Simulation summary

According to r2SCAN+rVV10, Ba<sub>3</sub>W<sub>2</sub>O<sub>9</sub> (01-12) with a cubic cadmium sulfide (110) overlayer has a work per unit area to separate the interface into two free surfaces of 0.604 J m⁻², a shortest interatomic distance across the interface of 2.39 angstrom and a dipole potential step across the interface of 1.03 eV.
According to r2SCAN+rVV10, Fm-3m Li2Te(111) on P-3m1 CaMg2Sb2(0001) has a work per unit area to separate the interface into two free surfaces of 0.904 J m⁻², a shortest interatomic distance across the interface of 2.78 angstrom and a dipole potential step across the interface of -0.987 eV.
According to r2SCAN+rVV10 with HSE06 band edges, lanthanum oxysulfide (0001) contacted by gold (100) (remark: this method failed a lab check: a barrier's change between two metals on one substrate) has an E<sub>c</sub> − E<sub>F</sub> at the interface of 2.28 eV and an E<sub>F</sub> − E<sub>v</sub> at the interface of 1.81 eV.
According to r2SCAN, Th<sub>6</sub>In<sub>2</sub>O in Fm-3m has a volume per atom of 27.8 Å3/atom.
According to r2SCAN+rVV10, magnesium selenide (100) with a Bi<sub>2</sub>OS<sub>2</sub> (001) overlayer has a work per unit area to separate the interface into two free surfaces of 0.833 J m⁻², a shortest interatomic distance across the interface of 2.70 angstrom and a dipole potential step across the interface of -0.0683 eV.
At the r2SCAN+rVV10 level, cubic cadmium selenide (100) with a lithium fluoride (100) overlayer shows a work per unit area to separate the interface into two free surfaces of 0.292 J m⁻², a shortest interatomic distance across the interface of 2.51 angstrom and a dipole potential step across the interface of -0.934 eV.
At the r2SCAN+rVV10 level, P63/mcm Y5Si3(10-10) on P4/mmm TiAlN2(001) [rock salt (100)] shows a work per unit area to separate the interface into two free surfaces of 1.77 J m⁻², a shortest interatomic distance across the interface of 2.50 angstrom and a contact potential of 2.70 eV.
At the r2SCAN+rVV10 level, Ti(0001) on MgO(110) (rock salt structure) (remark: this method failed a lab check: a work of adhesion's change between two substrates) shows a reversible work per unit area to separate the interface into two free surfaces of 2.89 J m⁻², a work of adhesion (lesser of the work of separation and twice the metal surface energy) of 2.89 J m⁻² and a contact angle θ of 78.4 deg.